ωB97M-V//ωB97X-D3(BJ) predicts that Cl⁺ elimination from GaF$_2$Cl⁺ in vacuum to yield GaF$_2$ (remark: not checked against measurements) has an energy change on dissociation at 0 K of 4.88 eV.
r2SCAN predicts that a near-interface Ge dangling-bond defect backed by one Ge and two Si at SiO$_2$ on relaxed Si$_{0.5}$Ge$_{0.5}$(001) (1.4 angstroms inside the Si$_{0.5}$Ge$_{0.5}$ from interface 1) (remark: one site in one model; one charge is only metastable; the same calculation in HSE06 failed its lab check on Si and SiC) has a (+1/0) charge transition level above the VBM of Si$_{0.5}$Ge$_{0.5}$ of -0.22 eV.
rev-vdW-DF2 gives MoO$_2$ adspecies on the Si termination of Mo$_3$Si(110) (remark: this method missed its lab check) a surface binding energy of the adsorbate, E$_b$ (negative if bound) of -5.83 eV and a formation energy, ΔE$_{form}$, using solid Mo, H$_2$O gas and H$_2$ gas as references of -1.56 eV.
optB88-vdW//rev-vdW-DF2 predicts that the reaction Ru(dmbd)(CO)3* → Ru(CH3C(CH)C(CH2)CH3)(CO)3* + H* on Ru(10-15) (dmbd: 2,3-dimethylbutadiene) (remark: this method puts whole depositions too far uphill) has a reaction energy at infinite separation of the adsorbed species of -1.47 eV.
LAK on r²SCAN geometries gives an O atom (bonded to 4 In; to 3 In without the defect; 3.30 Å from the defect) at interstitial H (charge +1; as a hydroxyl; nearest metals In at 2.7 Å, In at 2.8 Å, In at 2.8 Å, Ga at 3.0 Å and In at 3.2 Å) in amorphous indium-gallium oxide (3:1 In:Ga) (remark: such values missed their lab check; a learned potential made the glass; includes a lasting rearrangement of the glass) an oxygen-17 quadrupolar coupling C_Q of 2.49 MHz.
r²SCAN+rVV10 on r²SCAN geometries predicts that an added Na atom in a-Si$_2$N$_2$O (midgap Fermi level) (remark: not checked against measurements; a learned potential made the glass; the guest binds to a flaw of the glass in some cells) has a most stable charge state of 1 e.
RPBE//rev-vdW-DF2 gives the reaction Ru(acac)2(CO)2* → Ru(acac)2(CO)* + CO* on Al-terminated RuAl(100) (acac: acetylacetonate) (remark: the barrier may be far too high, as the path may not begin at the reactant's lowest pose) a barrier height from the adsorbed reactant to the transition state of 1.83 eV and an apparent activation energy relative to the gas-phase reactant of 0.29 eV.
rev-vdW-DF2 gives the band of the antisymmetric Si-N stretch of NH bonded to two Si (one mode per cell) at the reacting site after the step N-H* + SiMe3Cl → N-SiMe3* + HCl on β-Si3N4(0001) with 6.0 NH2 and 6.0 NH per nm² (1.5 nm² cell) (remark: such values missed their lab check in r2SCAN+rVV10; the product may have lower forms) a harmonic frequency of 965 cm-1.
rev-vdW-DF2//r²SCAN+rVV10 gives the etch step *Ti + *NH2 + HF(g) → *Ti-F + NH3(g) (HF turning NH2 into NH3; once the site has reacted with 1 HF) on TiN(111), with a full layer of NH in the places of the next N (A = 0.93 nm² per surface cell) (remark: not checked against measurements; a better way to the gas may need less) a highest overall barrier between any state and a later state, with the desorption step counted of 0.97 eV.
r²SCAN+rVV10 gives the reaction SiH2Cl2(g) → SiHCl2* + H* (dissociative adsorption; SiHCl2 goes to the Ge atom and H to the Si atom) at neighbouring atoms of two dimers in one row (bare Si and bare Ge) on 2×1-reconstructed clean Si(001) (lateral cell area of 2.36 nm²) (remark: this method missed its lab check on barriers; the path was followed in a higher electronic state) an activation energy from the adsorbed state of 0.37 eV, an E$_{TS}$ relative to separated reactants of -0.08 eV, a reverse barrier of 1.90 eV and an effective energy barrier (largest climb from any state to any later state on the path) of 0.37 eV.
HSE06 on r²SCAN geometries predicts that an In atom (bonded to 5 O; 3.85 Å from the defect) at an O vacancy holding one H (charge +1; as H on metal; the missing O was bonded to 1 In and 2 Zn; nearest metals Zn at 1.5 Å, Zn at 1.6 Å, In at 2.5 Å, Ga at 2.9 Å and Zn at 3.4 Å) in amorphous InGaZnO4 of low density (5.53 g/cm³) (remark: such values missed their lab check, which had only other elements; a learned potential made the glass) has a quadrupole coupling constant C_Q of ¹¹⁵In of -210 MHz.
detailed balance with unit sticking on RPBE//rev-vdW-DF2 gives F_ad on Mo(110) (remark: the same calculation in rev-vdW-DF2 missed its lab check on binding energies) a log10 of the desorption rate constant in s⁻¹ at 200 °C of -34.1, a log10 of the desorption rate constant in s⁻¹ at 300 °C of -25.6 and a log10 of the desorption rate constant in s⁻¹ at 400 °C of -19.6.